Calculated properties

ωB97M-V/SMD//B3LYP-D4 with 12 explicit outer waters predicts that the aqueous equilibrium [Sc(H2O)7]³⁺ + C6H5O7³⁻ ⇌ [Sc(C6H5O7)(H2O)4] + 3 H2O (ligand, in any protonation state: citrate) (remark: this method missed its lab check; the method's mean absolute error on like measurements is 2.5 log units) has a decadic logarithm of the complexation constant at 25 °C of 16.6 and a standard Gibbs free energy change for the reaction at 25 °C of -94.7 kJ/mol.

r2SCAN-D4/SMD//B3LYP-D4 gives the Ge(OH)3-OSiH3 + H3O⁺ acid hydrolysis reaction (aqueous, Ge-O cleavage, SiGe oxide cluster model) (4 additional explicit water molecules, 1 M etchant, associative mechanism) (remark: this method missed its lab check; the change with temperature is unreliable; probably too high, as the hydronium must stay beside the bond) a log10(k_Eyring/s⁻¹) per bond at 80 °C with 1 mol/L etchant of 4.3 and a log10(k_Eyring/s⁻¹) per bond at 160 °C with 1 mol/L etchant of 3.8.

rev-vdW-DF2 predicts that a bilayer of MoSiGeN4 (N-Si-N-Mo-N-Ge-N from the bottom) in AbBcBbA BaAcAaB stacking (site order: bottom to top, uppercase = anion) (remark: not checked against measurements) has a van der Waals gap (distance between facing atomic planes) of 2.841 Å, an electrostatic potential of the top vacuum region relative to the bottom one of -1130.6 mV, an interlayer shear mode (SM) frequency for rigid layers of 22.3 1/cm and an interlayer breathing mode of rigid layers of 31.2 1/cm.

r²SCAN predicts that an O atom (bonded to 1 In, 1 Ga and 1 Zn; to 1 In, 2 Ga and 1 Zn without the defect; 3.88 Å from the defect) at interstitial H (charge -1; as H on metal; nearest metals In at 1.9 Å, In at 2.1 Å, Ga at 2.8 Å, In at 3.0 Å and Ga at 3.0 Å) in amorphous In-Ga-Zn oxide (In:Ga:Zn = 1:4:1) (remark: not checked against measurements; a learned potential made the glass; usually not the lowest form at this charge; without the cell's charged background, about 0.2 eV higher per unit of positive charge; with the core hole its sign may differ) has a ΔE_B(O 1s, initial state) with respect to the pristine-film O average of -0.36 eV and an initial-state O 1s core-level binding energy shift relative to the same atom in the defect-free structure of -0.33 eV.

optB88-vdW on rev-vdW-DF2 geometries gives an ordered monolayer of the silanetriol C11H24O3Si (O-H* + R-Si(OH)3 → O-Si(OH)2R* + H2O, R = undec-10-enyl) on 4H-SiC(0001), with one OH on each top Si atom (4.07 molecules per nm², 1 per cell) (remark: this kind of calculation missed its lab check; on the hexagonally stacked one of this polytype's two terraces; such changes were mostly too negative; the silanes aren't cross-linked; the uncoated slab has two close forms, which differ in work function) a ΔWF upon coating (vacuum-level offset, band bending not included) of 1.23 eV.

r²SCAN gives the 19 O atoms (those within 4 Å of the defect) at an O vacancy with one H 2.5 Å away (charge -1; as H on metal; the missing O was bonded to 3 Ga; the metals nearest to the vacant site are Ga at 1.1 Å, Ga at 1.6 Å, Ga at 2.5 Å, Ga at 3.1 Å and Ga at 3.4 Å) in amorphous Ga2O3 (a-Ga2O3) (remark: not checked against measurements; a learned potential made the glass; metals trap two of the electrons; without the cell's charged background, about 0.2 eV higher per unit of positive charge) an average initial-state O 1s core-level binding energy shift relative to the same atoms in the defect-free structure of -0.05 eV.

HSE06 gives a pair made of N on the O site and a Cu interstitial in α-aluminum oxide (R-3c, no. 167) (charge +1, spin 1/2, about C1 symmetry, nucleus: Al with 5 O at 1.87 to 1.98 Å and 1 N at 1.99 Å, 3.6 Å from the atom with the most spin) an e²qQ/h of ²⁷Al of -4.67 MHz, an EFG asymmetry (V_xx − V_yy)/V_zz of 0.31, a Voronoi spin population of the atom of 0.009 electrons, a s-orbital spin population in the atom's PAW sphere of 0.002 electrons, a N_p↑ − N_p↓ in the atom's PAW sphere of 0.003 electrons and a d-projected spin magnetization within the atom's PAW sphere of 0.002 electrons.

r2SCAN+rVV10 on r2SCAN geometries predicts that amorphous Al3O3N with one added Rh atom (ground-state site in each structural model, averaged over models) (remark: not checked against measurements; a learned potential made the glass) has a (2+/3+) thermodynamic transition level above the valence band edge of 0.18 eV, a (+/2+) thermodynamic transition level above the valence band edge of 0.91 eV, a (0/+) thermodynamic transition level above the valence band edge of 2.17 eV and a (-/0) thermodynamic transition level above the valence band edge of 2.45 eV.

r²SCAN gives Mn on the In site in c-indium(III) oxide (In site, CN = 6 (O), d_avg = 2.19 Å, M = 3 μB (q = +1), 4 μB (q = 0), metastable at q = +1) (remark: the host also self-traps holes; such energies were too low in their lab check) a vertical transition energy for radiative hole capture, initial charge state 0 of 0.33 eV.

r2SCAN on HSE06 geometries gives Mo on the Ti site in rutile titania (P42/mnm, no. 136) (charge +1, spin 1/2, about Cs symmetry, nucleus: O with 3 Ti at 1.95 Å, 5.44 Å from the atom with the most spin, mean of 2 alike) (remark: its structure isn't quite that of the measured centre) a ¹⁷O nuclear quadrupole coupling e²Qq/h of 1.31 MHz and a Voronoi spin population of the atom of 0.000 electrons.

PBEsol on HSE06 geometries predicts that Cu on Hf's site in HfSiO4 (I41/amd) (charge +1, spin 2, about C1 symmetry, nucleus: O with 1 Si at 1.63 Å, 1 Cu at 1.97 Å and 1 Hf at 2.28 Å, 1.97 Å from the atom with the most spin) (remark: a lower, rearranged state exists; the sign means little, as η is near 1) has a ¹⁷O nuclear quadrupole coupling e²Qq/h of 4.55 MHz.

RPBE at r2SCAN's lattice gives a pair made of Si on the In site and the P vacancy in zincblende indium(III) phosphide (charge +1, Cs symmetry, local vibrational mode: the 2nd highest of 5) a harmonic wavenumber for a supercell of 64 lattice sites with single-k-point sampling of 431 1/cm.

r2SCAN+rVV10 on r2SCAN geometries predicts that one impact of a neutral 50 eV Ar atom on single-silanol α-cristobalite SiO2(101) (4.9 nm⁻²) dosed with 2.5 nm⁻² HCl (incident along the normal, aimed at a point 0.1 Å from the highest Si atom, on a line that passes 1.16 Å from H 0.5 Å above the top and 0.81 Å from O 0.1 Å below the top, slab at 0 K, at the moment of the greatest force on the projectile) (remark: not checked against measurements; one trajectory, not a mean) has a potential energy referenced to the undisturbed surface and a distant projectile of 12.04 eV.

LAK on r2SCAN geometries predicts that an O atom (bonded to 3 In; 2.87 Å from the defect) at an O vacancy with one H 3.6 Å away (charge -1; as H on metal; the missing O was bonded to 3 In and 1 Ga; the metals nearest to the vacant site are Zn at 1.5 Å, Ga at 1.6 Å, In at 2.5 Å, Zn at 2.8 Å and Zn at 3.5 Å) in amorphous multicomponent oxide with In, Ga and Zn cations in a mole ratio of 3:1:2 (remark: such values missed their lab check; a learned potential made the glass; it may ionize in a larger cell; metals trap two of the electrons, and in HSE06 such forms are almost never as stable as charge +1) has a ¹⁷O NMR quadrupolar coupling parameter C_Q of 3.90 MHz.

B2GP-PLYP-D3(BJ)//ωB97X-D3(BJ) gives the gas-phase dissociative ionization e⁻ + Cr(CO)4(NMe3) → Cr(CO)4⁺ + NMe3 + 2 e⁻ (remark: not checked against measurements; a ground state's spin is unsure) a 0 K thermochemical threshold energy of 9.74 eV.

r²SCAN predicts that the near-interface Si_C centre for SiO2 on the polar faces of 4H-SiC, interface model 3 (4H-SiC(0001)/SiO2, Si face, interface 1, 6.4 Å inside the SiC, site coordination 4 Si) (remark: one site in one model; the same calculation in HSE06 missed its lab check) has a thermodynamic charge-state transition energy (+1/0) measured from the valence band top of 4H-SiC of 0.13 eV.

PBEsol on r2SCAN+rVV10 geometries predicts that a shorted capacitor of polar (Pca21) Hf0.5Zr0.5O2 (001) between N-ended TiN(111) electrodes (8 cation planes thick, ordered alloy, rock-salt TiN strained to fit the film, abrupt single-domain model, polarization counted from cubic fluorite, with 1/2 O removed for each outermost cation at its top interface, at the top electrode) (remark: the same calculation in r2SCAN+rVV10 missed its lab check; an electrode reconstructed; includes any change in the interface's bonding) has a Δφ_Bn on switching P from pointing toward the electrode to pointing away from it of -0.25 eV.

DD-r2SCAN predicts that a pair made of Sc on the Al site and Zr on the Al site in wurtzite aluminum nitride (P63mc, no. 186) (minimum-energy configuration at every charge state) (remark: not checked against measurements) has a relaxation volume of the defect with charge -1, electron chemical potential at the VBM of 17.7 Å^3, a relaxation volume in charge state -1 with the Fermi level at the conduction band minimum of 10.7 Å^3, a strain derivative of the defect formation energy, dE_f/dε, for biaxial tension in the (001) plane, q = -1, E_F at the VBM of -644 meV/%, a minimum ∂E_form/∂ε over orientations, uniaxial tension along [100] with lateral relaxation, charge state -1, Fermi level at E_v of -232 meV/% and an upper limit over orientations of the formation energy vs. tensile strain slope, uniaxial stress along [100], charge -1, Fermi energy at the valence band edge of -228 meV/%.

binary-encounter-Bethe (BEB) theory on G0W0 levels//ωB97X-D3(BJ) predicts that gaseous ZnMe2 (name: dimethylzinc) (remark: not checked against measurements) has a total ionisation cross section σ_ion for 70 eV electrons of 9.68 Å², a total ionisation cross section σ_ion for 100 eV electrons of 9.56 Å², a total ionisation cross section σ_ion for 200 eV electrons of 7.96 Å², a total ionisation cross section σ_ion for 500 eV electrons of 5.04 Å² and a total ionisation cross section σ_ion for 1000 eV electrons of 3.20 Å².

r2SCAN+rVV10 on rev-vdW-DF2 geometries gives an ordered monolayer of the thiol C11H25NS (R-SH → RS* + ½ H2, R = 11-aminoundecyl) on adsorbate-free W(110) surface (coverage 3.54 molecules nm⁻², 1 per surface cell) (remark: not checked against measurements) a SAM formation energy per molecule vs the unfunctionalized surface and gas-phase precursor (negative if exothermic) of -3.55 eV and a work function of the bare surface of 5.02 eV.

LAK on r2SCAN geometries gives a Zn atom (bonded to 5 O; 3.25 Å from the defect) at an O vacancy (charge +2; the missing O was bonded to 4 In; nearest metals In at 1.8 Å, In at 2.4 Å, In at 2.9 Å, In at 3.0 Å and Zn at 3.2 Å) in amorphous indium zinc oxide with an atomic In:Zn ratio of 5:1 (remark: such values missed their lab check; a learned potential made the glass) a ⁶⁷Zn quadrupolar coupling constant C_Q of 19.2 MHz.

r2SCAN on HSE06 geometries predicts that a pair made of F on the O site and Hf on the Y site in cubic yttria (Ia-3, no. 206) (charge -2, spin 1, on the Y site with 6 O at a mean 2.28 Å, about C1 symmetry, nucleus: Y with 5 O at 2.26 to 2.34 Å and 1 F at 2.32 Å, 3.69 Å from the atom with the most spin) (remark: hardly checked against measurements for such a metal; the orbital term is left out, and may be large; the isotropic part lacks core polarization) has a ⁸⁹Y Fermi contact coupling a_iso of -12.3 MHz and a ⁸⁹Y uniaxial hyperfine constant (A∥ − a_iso)/2 of -1.05 MHz.

r2SCAN+rVV10//rev-vdW-DF2 predicts that the reaction Ru(acac)2(CO)2* → Ru(acac)2(CO)* + CO* on Al-terminated RuAl(100) precovered with 4.3 C2H5 per nm² (1.61 nm² cell, acac: acetylacetonate) (remark: the same calculation in rev-vdW-DF2 missed its lab check on clean surfaces' barriers; it binds differently on the clean surface) has a ΔΔE_TS (covered − clean, each vs. gas phase) of 2.59 eV.

HSE06 predicts that interstitial Ru in Dy2O3 (Ia-3) has a nearest-neighbour Ru–O distance, charge state +4 of 1.95 Å, a nearest-neighbour Ru–O distance, charge state +3 of 2.09 Å, a nearest-neighbour Ru–O distance, charge state +2 of 2.16 Å, a nearest-neighbour Ru–O distance, charge state +1 of 2.19 Å, a nearest-neighbour Ru–O distance, charge state 0 of 2.38 Å and a nearest-neighbour Ru–O distance, charge state -2 of 2.00 Å.